{"formula": "Ag2Ga", "sg": "P-62m", "case": "-0.5% biaxial strain in the (0001) plane", "xc": "PET-OMat-S (machine-learned potential)", "E_strain [meV/atom]": 0.381, "mean in-plane stress (negative in compression) [GPa]": -0.710}
{"formula": "YSc5In2N8", "sg": "R3m, no. 160", "case": "uniaxial ε_[11-20] = +4.5%, ε⊥ = 0", "xc": "SevenNet-l3i5+D3(BJ) (machine-learned potential)", "E_strain [meV/atom]": 24.41, "tension-positive uniaxial stress [GPa]": 13.82}
{"formula": "ReNbS2Te2", "case": "free-standing 2D crystal, +1.2% equibiaxial in-plane strain", "xc": "DFT-PBE", "E_strain [meV/atom]": 3.556, "mean in-plane 2D stress (positive = tensile) [N/m]": 1.403}
{"formula": "YScTa2O8", "sg": "P2, no. 3", "case": "biaxially strained by +0.75% in the (010) plane", "xc": "DFT-PBEsol", "E_strain [meV/atom]": 1.279, "mean in-plane stress (negative in compression) [GPa]": 2.425}